When polar orthorhombic (Pca21) ZrO2 (stress-free) is calculated with r2SCAN+rVV10, the mean Zr charge state from Bader partitioning, positive for electron loss is 2.69 e and the mean O charge state from Bader partitioning, positive for electron loss is -1.35 e.

We ran r2SCAN+rVV10 on t-ZrO2 (P42/nmc) with 3.12% N on the anion sites and 1.56% compensating O vacancies (per O site) (lattice-matched to the (001) plane of the polar phase at -2% biaxial strain, in its own lowest-energy orientation, Zr32O61N2 supercell) and found that its mean Zr charge state from Bader partitioning, positive for electron loss is 2.68 e, its mean O charge state from Bader partitioning, positive for electron loss is -1.35 e and its mean N charge state from Bader partitioning, positive for electron loss is -1.74 e.

When ZrO2 in the monoclinic P21/c structure with 3.12% O-site vacancies, uncompensated (lattice-matched to the (111) plane of the polar phase at +2% biaxial strain, in its own lowest-energy orientation, Zr32O62 supercell) is calculated with r2SCAN+rVV10, the mean Zr charge state from Bader partitioning, positive for electron loss is 2.60 e and the mean O charge state from Bader partitioning, positive for electron loss is -1.34 e.